Calculated properties

Crystal & Symmetry & Case & Theory & Remark & Result \\
\hline
Ca2OsBiO6 & R-3, #148 & biaxial ε_∥ = -2%, (0001) plane & SevenNet-0 (machine-learned potential) & - & volume 14 Å³ per atom \\
C6H14N4O4Te2 & P-1, #2 & - & DD-RSH-CAM & - & calculated min. direct gap 4.290 eV \\
HfPo & P6_3/mmc, #194 & - & r2SCAN & doubtful & average electron speed at the Fermi level 4.079 10⁵ m/s \\
CaNa2I4 & C2/m, #12 & - & r2SCAN & - & E_form -1.7 eV atom⁻¹ \\
Hf3TiCr2Si4 & Amm2, #38 & uniaxial [100] strain of +2% & r2SCAN & - & volume 16 Å³ per atom \\
MgGaAlSe2TeS & P1, #1 & - & vdW-DF3-opt1 & - & calculated E_gap 1.8 eV \\
InGa4P2As3 & Imm2, #44 & biaxial ε_∥ = -4.5%, (001) plane & MN12-SX & - & calculated E_gap 1.4 eV \\
Ta3Nb2Rh & P4/mmm, #123 & - & optB88-vdW & - & DOS within ~0.2 eV of E_F 0.836 states/eV per atom \\